First-principles data

According to DFT-HSE06, MgZnSeTe [R3m] (ε_biax = +1.6% in the (0001) plane, all other strains zero) has a calculated smallest direct gap of 2.396 eV. At the LAK level, MnCu [P4/mmm] (in the unit cell of MnPd) shows a magnetic moment of 0.00 μB per atom. At the optB86b-vdW level, ordered GeS0.5Te1.5 [Cm] (in the unit cell of Si2STe3) shows a density of states within about 0.2 eV of the Fermi level of 0.262 states/eV per atom. According to DFT-PBEsol, Sr2Zn3 [Immm] has a bulk modulus of 32 GPa.